{"formula": "NiSi", "sg": "Pnma", "case": "Pt-N pair (Pt on Ni's site and N off-centre on a vacant Ni site), MnP type structure, 96-site supercell, 3.56 Å apart, on lattice sites 3.85 Å apart, sharing 1 host neighbour, N beside 3 Si and 1 Ni", "xc": "r2SCAN", "shortest N-Si interatomic distance [Å]": 1.80, "offset Δr(N) from the lattice site [Å]": 1.03}